Simulation summary

Q: What does RPA+ on r2SCAN's orbitals give for Co migration by the interstitial mechanism in In2O3 (bixbyite, charge +2, unpaired electrons: 3) (remark: this method missed its lab check)?
A: The migration energy Em for 3D transport is 0.88 eV.

Q: What does r2SCAN with HSE06 band edges give for O_i in lithium niobate-type zinc metagermanate?
A: The emission bandwidth at 300 K for electron capture by a center of charge +1 is 0.78 eV.

Task: estimate the r2SCAN meta-GGA result for B2 W0.5Mo0.5(111) surface (top layer a half layer of Mo, then W).
Answer: E_vac − EF 4.0 eV

Q: What does r2SCAN meta-GGA give for the (110) surface of LaSn2 [Cmmm] (ending in Sn over La)?
A: The E_vac − EF is 3.7 eV.

Q: What does r2SCAN meta-GGA give for cubic MnCu4Sn(100) surface [F-43m] (top layer 2 Cu, then Sn)?
A: The E_vac − EF is 4.2 eV.

Task: estimate the r2SCAN meta-GGA result for the (001) surface of KAgF4 [I4/mcm] (ending in half a plane of Ag over 2 F).
Answer: calculated forbidden gap width at the crystal surface 1.79 eV

Task: estimate the r2SCAN meta-GGA result for a randomly substituted solid solution of Sc0.631Y0.369N [Fm-3m].
Answer: enthalpy of formation -2.0 eV/atom

Task: estimate the r2SCAN meta-GGA result for zinc-blende manganese(II) selenide(100) surface (top layer a half layer of Mn, then Se).
Answer: atom-projected moment m of the Mn atoms closest to the surface 4.07 μ_B

Task: estimate the r2SCAN with HSE06 band edges result for Se_Zn in tetragonal ordered ZnSe0.5S0.5 [P-4m2] (in the growth limit that most favours this defect).
Answer: defect formation energy at mid-gap 1.96 eV

Q: What does HSE06 hybrid DFT give for interstitial H in Li4TaNb3O12 [R3]?
A: The PL FWHM (300 K, hole capture, initial charge 0) is 0.46 eV.

Q: What does r2SCAN+rVV10 give for monoclinic Pd2ZrSe3 [P21/m]?
A: The centre-to-centre layer separation in the crystal is 5.92 Å and the minimum interlayer atom–atom distance is 3.50 Å.

Q: What does r2SCAN meta-GGA give for the (112) surface of BaGa4 [I4/mmm] (ending in Ga over BaGa2)?
A: The shift of the outer Ga atoms toward the vacuum, relative to the slab midplane is -0.20 Å.

Task: estimate the PBE0 result for F_i–W_In in monoclinic InGaZnO4 (IGZO) [P2/m] (ordered alloy) (remark: W_In(+3) may not be converged; F_i can rearrange into a lower defect).
Answer: binding energy of the complex ((W_In-F_i)•• formed from W_In••• + F_i′, isolated defects minus complex) 1.47 eV

Task: estimate the r2SCAN meta-GGA result for Mg_Zr–Al_Zr in monoclinic zirconium oxide.
Answer: metastable E(-2/-3) - E_VBM 0.97 eV

Q: What does r2SCAN with HSE06 band edges give for C on O's site in monoclinic Y2O3 [C2/m] (site 2a at 0 0 0)?
A: The N_unpaired (q = +4) is 0.00, the N_unpaired (q = +3) is 1, the N_unpaired (q = +2) is 0.00, the N_unpaired (q = 0) is 2, the N_unpaired (q = -1) is 1 and the N_unpaired (q = -2) is 0.00.

Task: estimate the r2SCAN+rVV10 result for the (110) surface of Ba2ZnAs2 [Ibam] (ending in Ba over As).
Answer: shift of the outer Ba atoms toward the vacuum, relative to the slab midplane -0.21 Å